First-principles data

formula & space group & case & theory & remark & result \\
\hline
V$_{3}$Se & Pm-3n & - & r2SCAN & - & density 7.383 g/cm³; mean distance to the nearest neighbour 2.423 Å; lattice constant a 4.707 Å; mean distance from Se to its 12 nearest neighbours 2.631 Å \\
YRh$_{2}$GaSi(1 0 0) slab & P4/nmm & film 8.1 angstroms in thickness & r2SCAN & - & work function 4.1 eV \\
Au3Cu2Ge & P4/mmm & (110) surface, 6.6 Å film & HSE06 & doubtful & work function 4.9 eV \\
Ra$_{2}$TeF$_{2}$(1 0 1) slab & I4/mmm & film 8.5 angstroms in thickness & PBEsol & - & calculated smallest direct gap 1.581 eV \\
ordered In$_{0.6}$Ga$_{0.4}$Te(1 1 0) slab & I4/mmm & film 9.1 angstroms in thickness & r2SCAN+SOC & doubtful: it includes the strain energy of another functional's geometry & surface energy 0.2 J/m2 \\
GaAlSb2 & Pca21 & (110) surface, 10.6 Å film & HSE06 & - & electron affinity 4.0 eV \\
Mn$_{8}$Co & I4/mmm & - & PET-OMat-S (machine-learned potential) & not the ground state & elastic constant C44 138.2 GPa; Poisson's ratio (Hill average) 0.175; longitudinal speed of sound in a polycrystal 5.008 km/s; transverse speed of sound in a polycrystal 3.144 km/s; elastic Debye temperature 461.5 K \\
Y$_{8}$FeGa$_{2}$ & C2/m & - & r2SCAN+rVV10 & - & density of states within about 0.4 eV of the Fermi level 0.847 states/eV per atom \\